Calculations on the initial uptake of tris(acetylacetonato)rhodium with no inhibitor on bare Cu(111) versus amorphous Si3N4 with 4.3 NH2 and 4.3 NH per nm² (precursor at 10 Pa) with transition-state theory on r2SCAN+rVV10 (no better than guessing on published processes) (remark: this method missed its lab check on sticking probabilities; first steps on ideal surfaces, not a film's selectivity; one patch of a glass that a learned potential made; the slab has a lower form; this approach missed its lab check on selectivity; uptake on Cu(111) may be too high; uptake on Si3N4 may be too low) yield a log10 of the uptake rate ratio of Cu(111) to Si3N4 at 150 °C of 13.6, a log10 of the uptake rate ratio of Cu(111) to Si3N4 at 250 °C of 10.6 and a log10 of the uptake rate ratio of Cu(111) to Si3N4 at 350 °C of 8.9.